Calculated properties

| formula | space group | case | functional | result |
|---|---|---|---|---|
| BaSnF4 | P4/nmm | freestanding sheet, 1L | PBE+D3 | ionisation energy 5.44 eV |
| Hf3WO8 | P1 | - | GGA-PBE | V/N 11.5 Å³ per atom |
| ordered Ge0.125Si0.875 | P1 | P_Si (site 3 of 7), 1 in every 28 substituted | LAK | calculated largest spacing between adjacent energy levels near the Fermi level 1.151 eV; calculated energy separation between the highest filled and lowest empty states 0.000 eV |
| In4AlP3Sb2(11-20) slab | R3m | 8.6 Å slab | DFT-LDA | EA 4.15 eV |